First-principles data

PET-OMat-S (machine-learned potential) gives a neutral Nb vacancy in Hf2ZrNbN4 (P4/mmm) (32-atom cell, from the pure elements) a formation energy E_f of 0.47 eV.
HSE gives Al6As5Se (C2/m) an atomic volume of 18.2 Å³/atom.
r2SCAN+SOC gives the (10-10) surface of Sc3Ru2Ir (P-3m1) (11.7 Å film) a mean density of states in a window of roughly ±0.2 eV centred on E_F of 0.543 states/eV per atom.
GGA-PBEsol gives a neutral Nb vacancy defect (VNb) in NbCuIn2 (P4/mmm) (32-atom cell) a mean density of states in a window of roughly ±0.4 eV centred on E_F of 0.358 states/eV per atom.
r²SCAN gives a neutral Ni vacancy defect (VNi) in HfNi4Si2 (P42/mnm) (28-atom cell) a mean outward displacement of first-shell atoms from the defect site of -0.037 Å and a maximum atomic displacement in the host lattice of 0.081 Å.
r²SCAN predicts that MgPtPd4 (Cmmm) has a mean density of states in a window of roughly ±0.4 eV centred on E_F of 0.858 states/eV per atom.
GGA-PBEsol gives a neutral In interstitial in La2IrIn8 (P4/mmm) (33-atom cell) a mean density of states in a window of roughly ±0.4 eV centred on E_F of 0.408 states/eV per atom.
LDA predicts that Mn2AlZn (P4/mmm) has a mean density of states in a window of roughly ±0.4 eV centred on E_F of 0.756 states/eV per atom, a spin polarization near E_F of -56.20 %, a largest atomic spin magnetic moment of 2.145 μB, a MAE per atom (> 0 for easy axis) of -0.038 meV/atom, a magnetocrystalline anisotropy energy density (positive for an easy axis) of -0.492 MJ/m³ and an orbital magnetic moment μ_L of the most magnetic species of 0.041 μB.
GGA-PBEsol predicts that Ta2W3 (R-3m) has a mean density of states in a window of roughly ±0.2 eV centred on E_F of 0.404 states/eV per atom.
GGA-PBEsol predicts that the (11-20) surface of CuZnOS (P3m1) (8.3 Å film) has a mean NN distance of 1.991 Å, an extent of the slab's atomic coordinates along the surface normal of 7.500 Å and a shortest interatomic distance d_min of 1.846 Å.
HISS gives a nanosheet of Mg2Al2S2Se3 (P-3m1) (1 layer) a computed E_gap of 2.85 eV.
r²SCAN predicts that a neutral native O interstitial (O_{i}) in Ba3Rh2BiO9 (P-3m1) (30-atom cell) has a maximum atomic displacement in the host lattice of 0.745 Å.